intermetallic HfNb2Mo (space group P4/mmm, tetragonal), +3% shear strain between [001] and [100]
functional: r²SCAN
density of states within about 0.2 eV of the Fermi level: 1.150 states/eV per atom
mean Fermi velocity: 4.316 10⁵ m/s
energy relative to the unstrained cell: 0.939 meV/atom
shear stress: 0.771 GPa

Ga3AlN2Sb2 (space group Cm, monoclinic)
functional: GGA-PBEsol
remark: doubtful
density of states within about 0.2 eV of the Fermi level: 0.150 states/eV per atom